{"formula": "LaCuOS", "sg": "P4/nmm", "case": "(100) surface, 8.0 Å film", "xc": "r2SCAN+D4", "electron affinity χ [eV]": 2.19}
{"formula": "cuprite-type silver oxide(111) surface", "case": "film 5.4 angstroms in thickness", "xc": "r²SCAN", "electron affinity χ [eV]": 4.56}
{"formula": "NbBiC₂", "sg": "R3m", "case": "isolated sheet, 1 monolayer", "xc": "optB88-vdW", "remark": "doubtful", "electron affinity χ [eV]": 5.15}
{"formula": "ordered Sn₀.₂Ge₀.₈Te(010) surface", "sg": "Cm", "case": "film 6.3 angstroms in thickness", "xc": "GGA-PBE", "remark": "doubtful: the cell's symmetry or starting geometry may have kept it from a lower structure", "electron affinity χ [eV]": 4.25}